Computed values

Ti2ZrHfO8 (space group #21) was studied in PBE (remark: doubtful: the cell and its end members may not have kept one structure), where its ΔH_mix relative to ZrTiO4 (I-4m2) and HfTiO4 (I-4m2) equals 0.600 meV atom⁻¹.